Computed values

- D022 VAl$_3$: DFT (LDA) near-Fermi-level density of states (DOS, window half-width ≈ 0.2 eV) 0.247 states/eV per atom, Fermi velocity averaged over the Fermi surface 2.060 10⁵ m/s
- Mn3FePd4 (P2/m), +0.5% biaxial strain in the (001) plane: DFT (PBEsol) near-Fermi-level density of states (DOS, window half-width ≈ 0.2 eV) 0.698 states/eV per atom, spin polarization near E$_F$ -55.10 %, maximum local spin moment 3.819 Bohr magnetons, energy relative to the unstrained structure 0.588 meV atom⁻¹, mean in-plane stress σ$_∥$ (positive = tensile) 1.517 GPa
- orthorhombic B$_4$NAsSb$_2$ (Amm2): hybrid DFT (HSE06) near-Fermi-level density of states (DOS, window half-width ≈ 0.2 eV) 0.044 states/eV per atom
- monoclinic MnFe$_3$PtNi$_3$ (Cm): DFT (PBEsol) (remark: not the ground state) near-Fermi-level density of states (DOS, window half-width ≈ 0.2 eV) 1.266 states/eV per atom, spin polarization near E$_F$ 0.77 %, maximum local spin moment 2.520 Bohr magnetons
- trigonal InGaNSb (P3m1), lattice parameters set to InAlNSb values: DFT (r2SCAN) (remark: doubtful: the k-mesh, or the interpolation on it, may be too coarse) near-Fermi-level density of states (DOS, window half-width ≈ 0.2 eV) 0.254 states/eV per atom
- orthorhombic TaMo$_3$Ir$_2$Co$_2$ (Fmm2): HSE12s (remark: doubtful: the k-mesh, or the interpolation on it, may be too coarse) near-Fermi-level density of states (DOS, window half-width ≈ 0.2 eV) 0.544 states/eV per atom
- Ba2Zn3 (R-3m): vdW-DF near-Fermi-level density of states (DOS, window half-width ≈ 0.2 eV) 0.949 states/eV per atom
- 1T-NbTe$_2$, -1.6% strain applied along the [11-20] axis: TASK near-Fermi-level density of states (DOS, window half-width ≈ 0.2 eV) 0.579 states/eV per atom, Fermi velocity averaged over the Fermi surface 4.910 10⁵ m/s
- rhombohedral Zr$_4$SiN$_5$ (R-3m): WC (remark: doubtful) near-Fermi-level density of states (DOS, window half-width ≈ 0.2 eV) 0.369 states/eV per atom
- PtPd5As (P4/mmm), +0.75% biaxial strain in the (001) plane: DFT (PBEsol) near-Fermi-level density of states (DOS, window half-width ≈ 0.2 eV) 0.715 states/eV per atom, energy relative to the unstrained structure 1.160 meV atom⁻¹, mean in-plane stress σ$_∥$ (positive = tensile) 1.625 GPa
- tetragonal LaIr$_2$SnSi (I4mm): AM05 near-Fermi-level density of states (DOS, window half-width ≈ 0.2 eV) 0.359 states/eV per atom
- La4CuAg2Ga (R-3m): DFT (r2SCAN) near-Fermi-level density of states (DOS, window half-width ≈ 0.2 eV) 0.876 states/eV per atom